compound  symmetry  case  functional  result
La5Au2Bi3Sb2  P-3m1  (01-14) surface  the study of adsorption in HSE06 (starting from r2SCAN+D4's structures)  E_ads(H) from HSE06 -0.48 eV
Ti3Al5  C2/m  (001) surface  the study of adsorption in HSE06 (starting from r2SCAN's structures)  E_ads(H) from HSE06 -0.49 eV; E_ads(N) from HSE06 -1.41 eV; difference in adsorption energies (H minus N) at the HSE06 level 0.92 eV
Ba19Se21 (barium selenide)  C2/m, No. 12  (100)-oriented surface  the study of adsorption in HSE06 (starting from r2SCAN+rVV10's structures)  E_ads(H) from HSE06 0.42 eV
α-Ga2O3  R-3c  (0001) surface  the study of adsorption in HSE06 (starting from r2SCAN's structures)  E_ads(H) from HSE06 0.47 eV